| compound | space group | system | theory | result | lab value |
|---|---|---|---|---|---|
| Sn3Si2Ge | I-4m2 | - | DFT-PBEsol | formation energy 0.13 eV/atom | - |
| AsFe2 | P4/nmm | - | DFT-PBEsol | magnetic moment 1.05 μB/atom | - |
| ordered YBiSe1.5Te1.5 | Cm | freestanding sheet, 1L | MACE-MPA-0+D3(BJ) (machine-learned potential) | formation energy -0.95 eV/atom | - |
| HfLi2O3 (010) | C2/c | t_film = 4.5 Å | HSE06@PBE | calculated band gap 3.60 eV | - |
| C3HfNbTa | P3m1 | Ta_Hf^×, pure-element reservoirs, 24-atom supercell | SevenNet-0 (machine-learned potential) | formation energy 0.87 eV | - |
| ordered Sc0.5Ga0.5N (11-20) | P3m1 | t_film = 5.1 Å | DFT-PBEsol | ionization potential 4.46 eV | - |
| As3FeMn3Ru2 | Amm2 | - | DFT-PBE | density of states within about 0.4 eV of the Fermi level 0.565 states/eV per atom; spin polarisation near the Fermi level -32.64 %; largest spin moment on one atom 3.338 μB | - |
| RbKSn8P6O24 | R3 | - | LAK | formation energy -2.19 eV/atom | - |
| ordered GeS0.25Te0.75 | Cm | - | AM05 | calculated widest gap near the Fermi level 0.253 eV; calculated gap between filled and empty levels 0.253 eV | - |
| 2H-MoTe2 | P63/mmc | sheet, 1 layer | DFT (LDA) | cleavage energy 0.24 J/m2 | - |
| chalcopyrite CuInSe2 (110) | - | t_film = 6.1 Å | MS2 | calculated smallest direct gap 1.019 eV | bulk CuInSe2 (chalcopyrite, I-42d): band gap 1.0 eV (298 K) |
| Au6Cu | R-3m | Au_i^×, in the copper-rich limit, using a cell of 28 atoms | PET-MAD-S 1.6 (machine-learned potential) | formation energy 2.45 eV | - |